## Sr2InRh3O8 (space group R3m)
r2SCAN shifted to the HSE06 gap results
ordinary-ray index of refraction at a wavelength of 589 nm: 2.38
refractive index n_c at 589 nm: 2.10

## monoclinic In3SbTe6 (space group P2_1/m, #11)
r2SCAN+rVV10 shifted to the HSE06 gap results
RI at 589 nm (along b): 3.76
principal refractive index at 589 nm (24° from a): 4.39
refractive index at 50° from [001] at a wavelength of 589 nm: 4.38

## orthorhombic Na7O2(PO4) (space group Ibam, #72)
r2SCAN shifted to the HSE06 gap results
a-axis refractive index at 589 nm: 1.58
RI at 589 nm (along b): 1.59
refractive index n_c at 589 nm: 1.65

## HgZnTe2 (space group Cm)
r2SCAN+rVV10 shifted to the HSE06 gap results
refractive index n at 589 nm for polarisation normal to (100): 3.49
RI at 589 nm (along b): 3.58
refractive index n_c at 589 nm: 3.58

## hexagonal Sr3TcH7 (space group P6_3/mmc, #194)
r2SCAN shifted to the HSE06 gap results
ordinary-ray index of refraction at a wavelength of 589 nm: 2.18
refractive index n_c at 589 nm: 2.15

## triclinic V4Si4O13 (space group P-1, #2)
r2SCAN+U shifted to the HSE06 gap results
refractive index at 47° from [001] at a wavelength of 589 nm: 1.24
refractive index at 589 nm for light polarized at 30° to b: 1.73
principal refractive index at 589 nm (3° from a): 2.06

## La2AgInSe5 (space group Cmc21)
r2SCAN+rVV10 shifted to the HSE06 gap results
a-axis refractive index at 589 nm: 3.44
RI at 589 nm (along b): 3.44
refractive index n_c at 589 nm: 3.58

## Sc2(SeO3)3 (space group P63/m)
r2SCAN shifted to the HSE06 gap results
ordinary-ray index of refraction at a wavelength of 589 nm: 1.79
refractive index n_c at 589 nm: 1.88

## monoclinic C14H16N2S2 (space group P2_1/c, #14)
r2SCAN+rVV10 shifted to the HSE06 gap results
principal refractive index at 589 nm (6° from a): 1.64
RI at 589 nm (along b): 1.84
principal refractive index at 589 nm (axis nearly normal to the ab plane): 2.16

## monoclinic LiAuI4 (space group P2_1/c, #14)
r2SCAN+rVV10 shifted to the HSE06 gap results
refractive index n at 589 nm for polarisation normal to (100): 2.82
RI at 589 nm (along b): 2.54
refractive index n_c at 589 nm: 4.34

## rhombohedral Cs2Rb2CdP2 (space group R-3m, #166)
r2SCAN+rVV10 shifted to the HSE06 gap results
ordinary-ray index of refraction at a wavelength of 589 nm: 2.50
refractive index n_c at 589 nm: 3.16

## monoclinic K3Sm2DyS6 (space group C2/m, #12)
r2SCAN+rVV10 shifted to the HSE06 gap results
refractive index at 589 nm normal to the ab plane: 2.18
RI at 589 nm (along b): 2.32
a-axis refractive index at 589 nm: 2.32

## monoclinic Na2CeCoF8 (space group P2/m, #10)
r2SCAN+U shifted to the HSE06 gap results
principal refractive index at 589 nm (42° from a): 1.58
refractive index at 45° from [001] at a wavelength of 589 nm: 1.62
RI at 589 nm (along b): 2.01

## orthorhombic RbSm2CuSe4 (space group Cmcm, #63)
r2SCAN+rVV10 shifted to the HSE06 gap results
a-axis refractive index at 589 nm: 2.76
RI at 589 nm (along b): 2.63
refractive index n_c at 589 nm: 2.83

## tetragonal Mg14CoFeO16 (space group P4/mmm, #123)
r2SCAN+U shifted to the HSE06 gap results
ordinary-ray index of refraction at a wavelength of 589 nm: 1.76
refractive index n_c at 589 nm: 1.78

## NaOsBr5 (space group C2/c)
r2SCAN+rVV10 shifted to the HSE06 gap results
RI at 589 nm (along b): 2.47
refractive index at 589 nm for light polarized almost perpendicular to the bc plane: 2.48
refractive index at 4° from [001] at a wavelength of 589 nm: 2.95

## monoclinic Sr4Bi2O (space group P2_1/m, #11)
r2SCAN+rVV10 shifted to the HSE06 gap results
RI at 589 nm (along b): 3.47
refractive index n_c at 589 nm: 3.56
refractive index n at 589 nm for polarisation normal to (100): 3.81

## orthorhombic CuScSb2S5 (space group Cmc2_1, #36)
r2SCAN+rVV10 shifted to the HSE06 gap results
a-axis refractive index at 589 nm: 3.58
RI at 589 nm (along b): 3.31
refractive index n_c at 589 nm: 3.43

## tetragonal Cs2RhF6 (space group I4/mmm, #139)
r2SCAN shifted to the HSE06 gap results
ordinary-ray index of refraction at a wavelength of 589 nm: 1.60
refractive index n_c at 589 nm: 1.56

## rhombohedral HgInSCl (space group R3m, #160)
r2SCAN+rVV10 shifted to the HSE06 gap results
ordinary-ray index of refraction at a wavelength of 589 nm: 2.80
refractive index n_c at 589 nm: 2.91

## orthorhombic LiPd2O4 (space group Imma, #74)
r2SCAN shifted to the HSE06 gap results
a-axis refractive index at 589 nm: 2.78
RI at 589 nm (along b): 2.87
refractive index n_c at 589 nm: 3.07

## monoclinic C6H21BN3P (space group Cc, #9)
r2SCAN+rVV10 shifted to the HSE06 gap results
RI at 589 nm (along b): 1.60
refractive index at 6° from [001] at a wavelength of 589 nm: 1.61
refractive index at 589 nm for light polarized almost perpendicular to the bc plane: 1.62

## orthorhombic ruthenium sesquisilicide
r2SCAN shifted to the HSE06 gap results
a-axis refractive index at 589 nm: 5.50
RI at 589 nm (along b): 5.57
refractive index n_c at 589 nm: 5.32

## orthorhombic NiPdPt2O6 (space group Cmmm, #65)
r2SCAN+U shifted to the HSE06 gap results
a-axis refractive index at 589 nm: 2.94
RI at 589 nm (along b): 3.01
refractive index n_c at 589 nm: 3.23